Calculations on the (0001) surface of Mg3YZn3 (space group No. 176) (film 11.4 angstroms in thickness) with N12-SX (remark: doubtful: it includes the strain energy of another functional's geometry) yield a surface energy of 1.20 J/m^2.
With LDA, we obtain for the (11-20) surface of Ni2Ag2In5Bi (space group No. 156) (film 4.5 angstroms in thickness) (remark: doubtful: it includes the strain energy of another functional's geometry) a surface energy of 0.74 J/m^2.
With r2SCAN, we obtain for the (100) surface of Li2BaSiTe4 (space group No. 121) (film 7.5 angstroms in thickness) a surface energy of 0.30 J/m^2.
With MACE-MPA-0 (machine-learned potential), we obtain for the (100) surface of YPt3As (space group No. 107) (film 6.0 angstroms in thickness) a surface energy of 1.24 J/m^2.
Calculations on the (010) surface of PtPd5Cu6 (space group No. 65) (film 18.9 angstroms in thickness) with HSE06 (remark: doubtful: it includes the strain energy of another functional's geometry) yield a surface energy of 1.42 J/m^2.
Calculations on the (100) surface of MnFeAl (space group No. 129) (film 4.2 angstroms in thickness) with PET-OMat-S (machine-learned potential) yield a surface energy of 2.35 J/m^2.
With HSE06, we obtain for the (100) surface of ScTaGa (space group No. 129) (film 9.7 angstroms in thickness) (remark: doubtful: it includes the strain energy of another functional's geometry) a surface energy of 2.11 J/m^2.
Calculations on the (11-20) surface of YScCS (space group No. 160) (film 5.3 angstroms in thickness) with HSE06 (remark: doubtful: it includes the strain energy of another functional's geometry) yield a surface energy of 1.88 J/m^2.
Calculations on the (010) surface of Rb2Pd3S4 (space group No. 70) (film 5.4 angstroms in thickness) with LDA (remark: doubtful: it includes the strain energy of another functional's geometry) yield a surface energy of 0.91 J/m^2.
Calculations on the (100) surface of SrYGa4 (space group No. 119) (film 4.2 angstroms in thickness) with HSE06 (remark: doubtful: it includes the strain energy of another functional's geometry) yield a surface energy of 1.00 J/m^2.
Calculations on the (010) surface of Hf2Mo3Si4 (space group No. 14) (film 6.7 angstroms in thickness) with PBEsol yield a surface energy of 2.53 J/m^2.
With HSE06, we obtain for the (001) surface of Ti3Ni2Si4 (space group No. 12) (film 20.4 angstroms in thickness) (remark: doubtful: it includes the strain energy of another functional's geometry) a surface energy of 1.76 J/m^2.
With SevenNet-l3i5 (machine-learned potential), we obtain for the (100) surface of MoPd7 (space group No. 139) (film 7.8 angstroms in thickness) a surface energy of 1.31 J/m^2.
With PBEsol, we obtain for the (010) surface of Cd2HgS3 (space group No. 36) (film 7.2 angstroms in thickness) a surface energy of 0.31 J/m^2.
With PBEsol, we obtain for the (100) surface of TiRhPtAu (space group I-4m2) (5.9 Å film) a surface energy of 2.35 J/m^2.
With PBEsol, we obtain for the (101) surface of tetragonal calcium tungsten oxide (film 9.5 angstroms in thickness) a surface energy of 0.62 J/m^2.
With PBEsol, we obtain for the (100) surface of FeRhCu2 (space group I-4m2) (7.3 Å film) a surface energy of 2.29 J/m^2.
Calculations on the (100) surface of TiRu4Ge3 (space group I4/mmm) (6.4 Å film) with r2SCAN yield a surface energy of 1.66 J/m^2.
With PBEsol, we obtain for the (100) surface of Pt4Cu3 (space group No. 139) (film 4.1 angstroms in thickness) a surface energy of 2.21 J/m^2.
Calculations on the (110) surface of Y2HfP3 (space group No. 139) (film 13.6 angstroms in thickness) with HSE06 (remark: doubtful: it includes the strain energy of another functional's geometry) yield a surface energy of 0.72 J/m^2.
As measured, ZnSe (F-43m) has a surface energy of 0.6 J/m² ((110) face, fracture energy, fracture experiments). Calculations on the (11-20) surface of ZnSe (zinc(II) selenide) (space group No. 160) (film 8.0 angstroms in thickness) with PET-MAD-S 1.6 (machine-learned potential) yield a surface energy of 0.40 J/m^2.
Calculations on the (100) surface of Sc2CoSi2 (space group P4/mbm) (12.2 Å film) with r2SCAN-L (remark: doubtful: it includes the strain energy of another functional's geometry) yield a surface energy of 1.77 J/m^2.
With r2SCAN, we obtain for the (001) surface of In2S2Se (space group No. 15) (film 11.9 angstroms in thickness) a surface energy of 0.14 J/m^2.
With LDA, we obtain for the (010) surface of CdZn2Te3 (space group No. 44) (film 13.2 angstroms in thickness) (remark: doubtful: it includes the strain energy of another functional's geometry) a surface energy of 0.40 J/m^2.